When cubic LaCu₇O₁₂ (space group Im3̄, #204) is calculated with r2SCAN+U, the largest site-resolved magnetic moment is 0.84 μ_B, the magnetisation μ0M is 0.00 T and the FM stabilisation energy against the most favourable competing order is -217 meV per magnetic atom.